First-principles data

[HSE06] 2H-tungsten diselenide, point defect Mo_{W}, Δμ_i = 0 for all elements, relative to the elemental phases (remark: a hybrid suits this metal reservoir poorly; not checked against measurements): defect formation energy with E_F halfway between the VBM and CBM = -0.39 eV, favored charge state for the Fermi level at the gap center = 0.00 e, defect formation energy of the 0 charge state for E_F at the valence band edge = -0.39 eV
[HSE06] corundum-type gallium oxide, point defect F_{i}, Δμ_i = 0 for all elements, relative to the elemental phases (remark: a lower state may be missing; not checked against measurements): defect formation energy with E_F halfway between the VBM and CBM = 1.46 eV, favored charge state for the Fermi level at the gap center = 1 e, defect formation energy of the +3 charge state for E_F at the valence band edge = -2.80 eV, defect formation energy of the +1 charge state for E_F at the valence band edge = -0.86 eV, defect formation energy of the -1 charge state for E_F at the valence band edge = 4.23 eV
[r2SCAN+rVV10 with HSE06 band edges] trigonal Te in P3121, interstitial B, with the pure elements as reservoirs (remark: an unsure finite-size correction; a lower state may be missing; not checked against measurements): defect formation energy with E_F halfway between the VBM and CBM = 2.39 eV, favored charge state for the Fermi level at the gap center = 1 e
[HSE06] zinc blende gallium arsenide, point defect Al_{i}, Δμ_i = 0 for all elements, relative to the elemental phases (remark: a lower state may be missing; the guest may have taken a host atom's site; not checked against measurements): defect formation energy with E_F halfway between the VBM and CBM = 2.26 eV, favored charge state for the Fermi level at the gap center = 1 e, defect formation energy of the +1 charge state for E_F at the valence band edge = 1.58 eV
[rev-vdW-DF2 with HSE06 band edges] CaF2 in Fm-3m, Mg on Ca's site, with the pure elements as reservoirs (remark: not checked against measurements): defect formation energy with E_F halfway between the VBM and CBM = 1.99 eV, favored charge state for the Fermi level at the gap center = 0.00 e
[HSE06] diamond cubic silicon, point defect Hf_{Si}, Δμ_i = 0 for all elements, relative to the elemental phases (remark: a hybrid suits this metal reservoir poorly; not checked against measurements): defect formation energy with E_F halfway between the VBM and CBM = 2.46 eV, favored charge state for the Fermi level at the gap center = 0.00 e, defect formation energy of the +2 charge state for E_F at the valence band edge = 2.31 eV, defect formation energy of the 0 charge state for E_F at the valence band edge = 2.46 eV
[rev-vdW-DF2 with HSE06 band edges] ordered Ge0.25Si0.75 in #115, point defect Ga_{Si}, ordered alloy, 2g site coordinated by 2 Si and 2 Ge (mean distance 2.38 Å), elemental reservoirs (remark: not checked against measurements): defect formation energy with E_F halfway between the VBM and CBM = 0.37 eV, favored charge state for the Fermi level at the gap center = -1 e
[r2SCAN with HSE06 band edges] zircon-type ZrSiO4, point defect Y_{Zr}, Δμ_i = 0 for all elements, relative to the elemental phases (remark: not checked against measurements): defect formation energy with E_F halfway between the VBM and CBM = 0.42 eV, favored charge state for the Fermi level at the gap center = -1 e
[rev-vdW-DF2 with HSE06 band edges] B-Ta2O5 in C2/c, Ce on Ta's site, with the pure elements as reservoirs (remark: not checked against measurements): defect formation energy with E_F halfway between the VBM and CBM = 0.68 eV, favored charge state for the Fermi level at the gap center = -1 e
[HSE06] zinc-blende GeSi in F-43m, interstitial F, with the pure elements as reservoirs (remark: a lower state may be missing; not checked against measurements): defect formation energy with E_F halfway between the VBM and CBM = -1.80 eV, favored charge state for the Fermi level at the gap center = -1 e, defect formation energy of the +1 charge state for E_F at the valence band edge = -1.93 eV, defect formation energy of the -1 charge state for E_F at the valence band edge = -1.25 eV
[rev-vdW-DF2 with HSE06 band edges] zinc-blende CdS in F-43m, Ni on Cd's site, with the pure elements as reservoirs (remark: not checked against measurements): defect formation energy with E_F halfway between the VBM and CBM = 1.56 eV, favored charge state for the Fermi level at the gap center = 0.00 e
[HSE06] rhombohedral lithium niobate in #161, point defect Mo_{Li}, Δμ_i = 0 for all elements, relative to the elemental phases (remark: an unsure finite-size correction; a hybrid suits this metal reservoir poorly; not checked against measurements): defect formation energy with E_F halfway between the VBM and CBM = -0.39 eV, favored charge state for the Fermi level at the gap center = 5 e, defect formation energy of the +5 charge state for E_F at the valence band edge = -13.46 eV
[rev-vdW-DF2 with HSE06 band edges] hafnium silicate (HfSiO4) in #141, point defect Al_{i}, Δμ_i = 0 for all elements, relative to the elemental phases (remark: a lower state may be missing; an unsure finite-size correction; not checked against measurements): defect formation energy with E_F halfway between the VBM and CBM = 1.62 eV, favored charge state for the Fermi level at the gap center = 3 e
[HSE06] wurtzite gallium nitride in #186, point defect H_{i}, Δμ_i = 0 for all elements, relative to the elemental phases (remark: not checked against measurements): defect formation energy with E_F halfway between the VBM and CBM = 0.97 eV, favored charge state for the Fermi level at the gap center = 1 e, defect formation energy of the +1 charge state for E_F at the valence band edge = -0.64 eV, defect formation energy of the -1 charge state for E_F at the valence band edge = 5.03 eV
[r2SCAN with HSE06 band edges] Al7BN8 in #8, point defect Mo_{Al}, ordered alloy, 4-fold N-coordinated 4b site, mean host bond length 1.90 Å, optimal growth conditions for incorporation on this site, μ(Mo) = 0 eV and μ(Al) = -2.17 eV with respect to the elements (remark: the host itself is unstable; the chemical potentials are unsure; not checked against measurements): defect formation energy with E_F halfway between the VBM and CBM = 2.08 eV
[HSE06] rutile magnesium fluoride, point defect N_{F}, Δμ_i = 0 for all elements, relative to the elemental phases (remark: not checked against measurements): defect formation energy with E_F halfway between the VBM and CBM = 8.63 eV, favored charge state for the Fermi level at the gap center = 0.00 e, defect formation energy of the +3 charge state for E_F at the valence band edge = 1.53 eV, defect formation energy of the +2 charge state for E_F at the valence band edge = 3.68 eV, defect formation energy of the +1 charge state for E_F at the valence band edge = 6.04 eV, defect formation energy of the 0 charge state for E_F at the valence band edge = 8.63 eV
[rev-vdW-DF2 with HSE06 band edges] ordered In0.125Al0.875N in #8, point defect Mo_{Al}, ordered alloy, 4b site with 4 N nearest neighbors at an average distance of 1.90 Å, chemical potentials set to those of the pure elements (remark: not checked against measurements): defect formation energy with E_F halfway between the VBM and CBM = 4.33 eV, favored charge state for the Fermi level at the gap center = 1 e
[rev-vdW-DF2 with HSE06 band edges] cubic boron arsenide in #216, point defect Sb_{As}, Δμ_i = 0 for all elements, relative to the elemental phases (remark: not checked against measurements): defect formation energy with E_F halfway between the VBM and CBM = 1.35 eV, favored charge state for the Fermi level at the gap center = 0.00 e
[rev-vdW-DF2 with HSE06 band edges] diamond-cubic germanium in #227, point defect Mo_{i}, Δμ_i = 0 for all elements, relative to the elemental phases (remark: an unsure finite-size correction; a lower state may be missing; not checked against measurements): defect formation energy with E_F halfway between the VBM and CBM = 3.77 eV, favored charge state for the Fermi level at the gap center = 0.00 e
[r2SCAN+rVV10 with HSE06 band edges] orthorhombic germanium selenide, point defect Ni_{i}, Δμ_i = 0 for all elements, relative to the elemental phases (remark: a lower state may be missing; not checked against measurements): defect formation energy with E_F halfway between the VBM and CBM = 0.73 eV, favored charge state for the Fermi level at the gap center = 0.00 e
[HSE06] α-silicon nitride in #159, point defect Ga_{Si}, 6c Wyckoff site, 4 N neighbors at an average of 1.73 Å, chemical potentials referenced to the elemental phases (Δμ_i = 0) (remark: not checked against measurements): defect formation energy with E_F halfway between the VBM and CBM = 1.68 eV, favored charge state for the Fermi level at the gap center = -1 e, defect formation energy of the 0 charge state for E_F at the valence band edge = 3.98 eV, defect formation energy of the -1 charge state for E_F at the valence band edge = 4.75 eV
[HSE06] cubic yttrium oxide in #206, point defect As_{O}, Δμ_i = 0 for all elements, relative to the elemental phases (remark: not checked against measurements): defect formation energy with E_F halfway between the VBM and CBM = 7.07 eV, favored charge state for the Fermi level at the gap center = 1 e, defect formation energy of the +3 charge state for E_F at the valence band edge = 0.01 eV, defect formation energy of the +1 charge state for E_F at the valence band edge = 4.25 eV, defect formation energy of the -1 charge state for E_F at the valence band edge = 11.17 eV
[rev-vdW-DF2 with HSE06 band edges] ZrO2 in Pca21, vanadium (V, which isn't a vacancy) on Zr's site, with the pure elements as reservoirs (remark: not checked against measurements): defect formation energy with E_F halfway between the VBM and CBM = 4.24 eV, favored charge state for the Fermi level at the gap center = 0.00 e
[r2SCAN with HSE06 band edges] YAl3N4 in #8, point defect Zr_{Y}, chemically ordered alloy, elemental reservoirs (Δμ_i = 0 for all species) (remark: not checked against measurements): defect formation energy with E_F halfway between the VBM and CBM = -1.35 eV, favored charge state for the Fermi level at the gap center = 1 e